DFT results

crystal & space group & case & theory & remark & result \\
\hline
As₂S₃(010)/LaSeF(101̄2) stack & - & - & r²SCAN+rVV10 with HSE06 band edges & - & valence offset (film less substrate) -0.637 eV; conduction offset (film less substrate) -0.380 eV \\
TaN(101̄1) [P6̄2m]/triclinic HfZrO₄(001) [baddeleyite (001)] & - & - & r²SCAN+rVV10 with HSE06 band edges & this method failed a lab check: a barrier's change between two metals on one substrate & electron barrier 1.03 eV; hole barrier 4.33 eV \\
WSi₂–InAs(100) interface & - & - & r²SCAN with HSE06 band edges & this method failed a lab check: a barrier's change between two contacts on one III–V crystal; this method failed a lab check: a barrier's change between two nitrides or other such compounds on Si or Ge & electron barrier -0.280 eV; hole barrier 0.529 eV \\
YNi₄Si(131) surface & No. 65 & without spin polarization & DFT (r2SCAN) & - & work function 4.14 eV \\